Calculated properties

Formula & Symmetry & Functional & Result \\
\hline
BaCl$_8$Gd$_2$ & C2/m & r2SCAN+rVV10 & mean Bader charge (Ba) 1.66 e; mean Bader charge (Gd) 2.13 e; mean Bader charge (Cl) -0.74 e \\
AgCl$_6$Fr$_2$Sb & Fm$\bar{3}$m & r2SCAN+rVV10 & nearest neighbours (Sb–Cl) 2.65 Å; nearest neighbours (Ag–Cl) 2.68 Å; nearest neighbours (Fr–Cl) 3.77 Å \\
C$_8$H$_4$N$_{16}$O$_2$ & P2$_1$/c & HSE06 & computed band gap 2.80 eV \\
Al$_4$Ca$_2$Cu$_3$Zn & P$\bar{4}$m2 & r2SCAN & quadrupole coupling size (Zn) 3.71 MHz; highest NQR line (Zn) 1.11 MHz \\
Y3SnS2 & Immm & r2SCAN & plasma frequency 3.74 eV; rms Fermi velocity 6.45 ×10⁵ m/s; resistivity times mean free path 23.4 ×10⁻¹⁶ Ω m²; lowest plasma frequency 3.37 eV; highest plasma frequency 4.06 eV; resistivity times mean free path along best axis 21.9 ×10⁻¹⁶ Ω m² \\
Y3InO & C2/c & r2SCAN & states at the Fermi level 0.39 per eV per atom \\
IrSe$_4$Ta & Cm & r2SCAN+rVV10 shifted to the HSE06 gap & refractive index at 589 nm (along b) 3.37; refractive index at 589 nm (perpendicular to the bc plane) 3.38; refractive index at 589 nm (along c) 4.24 \\
NiRu & Pmmn & HSE06 & computed band gap 0.00 eV \\